Simulation summary

According to RPBE on r2SCAN+rVV10 geometries, a shorted Mo(110)/w-Al$_{0.67}$Sc$_{0.33}$N(0001)/W(110) stack, listed bottom/film/top (8 cation planes thick, ordered alloy with zigzag chains of the rarer cation, bcc Mo and bcc W strained to fit the film, abrupt single-domain model, at the bottom electrode) (remark: the same calculation in r2SCAN+rVV10 missed its lab check; includes any change in the interface's bonding) has an electron barrier with polarization pointing away from the electrode minus that with it pointing toward the electrode of -0.31 eV.

According to TASK on r2SCAN+rVV10 geometries, a ferroelectric Pca2_1 Hf$_{0.5}$Zr$_{0.5}$O$_{2}$(001) film sandwiched between W(110) electrodes under short-circuit conditions (10 cation planes thick, ordered alloy, bcc W strained to fit the film, abrupt single-domain model, polarization counted from cubic fluorite) (remark: the same calculation in r2SCAN+rVV10 missed its lab check; includes any change in the interface's bonding) has an electron barrier with polarization pointing away from the electrode minus that with it pointing toward the electrode of -0.53 eV.

At the PBEsol with a finer k-mesh on r2SCAN+rVV10 geometries level, a shorted capacitor of polar (Pca21) Hf0.5Zr0.5O2 (001) between Ti-ended TiN(111) electrodes (8 cation planes thick, ordered alloy, rock-salt TiN strained to fit the film, abrupt single-domain model, polarization counted from cubic fluorite, with Zr in place of all the outermost cations at its top interface, at the bottom electrode) (remark: the same calculation in r2SCAN+rVV10 missed its lab check; electrons in the film probably pin an interface's barrier; includes any change in the interface's bonding) shows an electron barrier with polarization pointing away from the electrode minus that with it pointing toward the electrode of 0.39 eV.

According to PBEsol with a finer k-mesh on r2SCAN+rVV10 geometries, a ferroelectric Pca2_1 Hf$_{0.5}$Zr$_{0.5}$O$_{2}$(111) film sandwiched between Ru(0001) electrodes under short-circuit conditions (6 cation planes thick, ordered alloy, hcp Ru strained to fit the film, abrupt single-domain model, polarization counted from cubic fluorite, with Sn in place of all the outermost cations at its top interface, at the top electrode) (remark: the same calculation in r2SCAN+rVV10 missed its lab check; includes any change in the interface's bonding) has an electron barrier with polarization pointing away from the electrode minus that with it pointing toward the electrode of 0.29 eV.

According to PBEsol on r2SCAN+rVV10 geometries, the short-circuited TiN(111)/wz-Al$_{0.67}$Sc$_{0.33}$N(0001)/TiN(111) heterostructure with each electrode terminated by its Ti plane (8 cation planes thick, ordered alloy with zigzag chains of the rarer cation, rock-salt TiN strained to fit the film, abrupt single-domain model, with Pt in place of the metal of the electrode's first plane at its top interface, at the top electrode) (remark: the same calculation in r2SCAN+rVV10 missed its lab check; the electrode is strained by up to 5.6%; an electrode reconstructed; includes any change in the interface's bonding) has an electron barrier with polarization pointing away from the electrode minus that with it pointing toward the electrode of -0.58 eV.

At the spin-polarized r2SCAN+rVV10 on geometries relaxed without spin level, a shorted capacitor of wurtzite Al0.67Sc0.33N (0001) between Pt(111) electrodes (8 cation planes thick, ordered alloy with zigzag chains of the rarer cation, fcc Pt strained to fit the film, abrupt single-domain model, with Mo in place of the metal of the electrode's first plane at its top interface, at the bottom electrode) (remark: the same calculation in r2SCAN+rVV10 missed its lab check; an electrode reconstructed; includes any change in the interface's bonding) shows an electron barrier with polarization pointing away from the electrode minus that with it pointing toward the electrode of -0.47 eV.

According to r2SCAN+rVV10, (0001)-oriented wurtzite Al$_{0.67}$Sc$_{0.33}$N between shorted (110)-oriented tungsten electrodes (8 cation planes thick, ordered alloy with zigzag chains of the rarer cation, bcc W strained to fit the film, abrupt single-domain model, with 1 N added for each outermost cation at its top interface, at the bottom electrode) (remark: this method missed its lab check; an electrode reconstructed; includes any change in the interface's bonding) has an electron barrier with polarization pointing away from the electrode minus that with it pointing toward the electrode of -0.31 eV and an effective screening length λ$_{eff}$ of -0.013 Å.

According to r2SCAN+rVV10, (0001)-oriented wurtzite AlN between shorted (111)-oriented platinum electrodes (8 cation planes thick, fcc Pt strained to fit the film, abrupt single-domain model, with 1/3 H added for each outermost cation at its top interface, at the top electrode) (remark: this method missed its lab check; an electrode reconstructed; includes any change in the interface's bonding) has an electron barrier with polarization pointing away from the electrode minus that with it pointing toward the electrode of -0.02 eV and an effective screening length λ$_{eff}$ of -0.001 Å.

According to PBEsol with a finer k-mesh on r2SCAN+rVV10 geometries, a polar Pca2_1 HfO$_{2}$(001) slab between two IrAl(110) electrodes held at the same potential (8 cation planes thick, CsCl-type IrAl strained to fit the film, abrupt single-domain model, polarization counted from cubic fluorite) (remark: the same calculation in r2SCAN+rVV10 missed its lab check; sensitive to the k-mesh; includes any change in the interface's bonding) has an electron barrier with polarization pointing away from the electrode minus that with it pointing toward the electrode of -0.20 eV.

According to PBEsol with a finer k-mesh on r2SCAN+rVV10 geometries, a shorted capacitor of polar (Pca21) Hf0.5Zr0.5O2 (111) between Ir(111) electrodes (6 cation planes thick, ordered alloy, fcc Ir strained to fit the film, abrupt single-domain model, polarization counted from cubic fluorite, with 1 O added for each outermost cation at its top interface, at the top electrode) (remark: the same calculation in r2SCAN+rVV10 missed its lab check; includes any change in the interface's bonding) has an electron barrier with polarization pointing away from the electrode minus that with it pointing toward the electrode of 0.08 eV.

At the LDA on r2SCAN+rVV10 geometries level, (0001)-oriented wurtzite Al$_{0.75}$Y$_{0.25}$N between shorted (111)-oriented nickel electrodes (8 cation planes thick, ordered alloy with zigzag chains of the rarer cation, fcc Ni strained to fit the film, abrupt single-domain model) (remark: the same calculation in r2SCAN+rVV10 missed its lab check; includes any change in the interface's bonding) shows an electron barrier with polarization pointing away from the electrode minus that with it pointing toward the electrode of -0.35 eV.

At the RPBE on r2SCAN+rVV10 geometries level, a shorted capacitor of wurtzite Zn0.67Mg0.33O (0001) between Si-ended NiSi2(111) electrodes (8 cation planes thick, ordered alloy with zigzag chains of the rarer cation, fluorite-type NiSi2 strained to fit the film, abrupt single-domain model) (remark: the same calculation in r2SCAN+rVV10 missed its lab check; carriers spilled into the film in r2SCAN+rVV10, so barriers and fields reflect a pinned band edge, not the interface; includes any change in the interface's bonding) shows an electron barrier with polarization pointing away from the electrode minus that with it pointing toward the electrode of 0.03 eV.

At the r2SCAN+rVV10 level, a tetragonal PbZr$_{0.5}$Ti$_{0.5}$O$_{3}$(001) thin film (space group P4mm) with copper (001) top and bottom electrodes shorted together (16 cation planes thick, ending in (Zr,Ti)O2 below and PbO above, ordered alloy, fcc Cu strained to fit the film, single domain, at the bottom electrode) (remark: this method missed its lab check; an interface reacted; includes any change in the interface's bonding) shows an electron barrier with polarization pointing away from the electrode minus that with it pointing toward the electrode of 1.08 eV and an effective screening length λ$_{eff}$ of 0.060 Å.

At the RPBE on r2SCAN+rVV10 geometries level, a shorted Pt(111)/w-Al$_{0.67}$Sc$_{0.33}$N(0001)/Pd(111) stack, listed bottom/film/top (8 cation planes thick, ordered alloy with zigzag chains of the rarer cation, fcc Pt and fcc Pd strained to fit the film, abrupt single-domain model, at the bottom electrode) (remark: the same calculation in r2SCAN+rVV10 missed its lab check; includes any change in the interface's bonding) shows an electron barrier with polarization pointing away from the electrode minus that with it pointing toward the electrode of -0.31 eV.

At the r2SCAN+rVV10 level, WZ Zn$_{0.67}$Mg$_{0.33}$O(0001) between N-terminated MoN(0001) plates with no voltage across them (8 cation planes thick, ordered alloy with zigzag chains of the rarer cation, NiAs-type MoN strained to fit the film, abrupt single-domain model) (remark: this method missed its lab check; an electrode reconstructed; carriers spilled into the film in r2SCAN+rVV10, so barriers and fields reflect a pinned band edge, not the interface; includes any change in the interface's bonding) shows an electron barrier with polarization pointing away from the electrode minus that with it pointing toward the electrode of 0.51 eV and an effective screening length λ$_{eff}$ of 0.028 Å.

According to RPBE on r2SCAN+rVV10 geometries, a short-circuited metal-ferroelectric-metal stack of orthorhombic Pca2_1 ZrO$_{2}$(001) with VO$_{2}$-terminated SrVO$_{3}$(001) on both sides (8 cation planes thick, cubic perovskite SrVO3 strained to fit the film, abrupt single-domain model, polarization counted from cubic fluorite) (remark: the same calculation in r2SCAN+rVV10 missed its lab check; the electrode is strained by up to 6.3%; an electrode reconstructed; sensitive to spin; includes any change in the interface's bonding) has an electron barrier with polarization pointing away from the electrode minus that with it pointing toward the electrode of -1.34 eV.